Calculated properties

Formula	Symmetry	Case	Method	Result
HfZrTi2Ge8	Pmm2	-	vdW-DF-C09	density of states within about 0.4 eV of the Fermi energy 0.351 states/eV per atom
La8Pt2S3Se2Te	No. 12	(100)-plane biaxial strain: -2.25%, cell clamped out of plane	HISS	density of states within about 0.4 eV of the Fermi energy 0.442 states/eV per atom; E(ε) − E(0) 18.45 meV per atom; ⟨σ∥⟩ (tension positive) -5.070 GPa
YFeSi	Pnma	-	MS2	density of states within about 0.4 eV of the Fermi energy 0.967 states/eV per atom
FeNiPt6	No. 123	+4.5% (001) biaxial strain	optB88-vdW	density of states within about 0.4 eV of the Fermi energy 1.307 states/eV per atom; DOS spin polarization near EF -14.68 %; maximum local spin moment 3.253 Bohr magnetons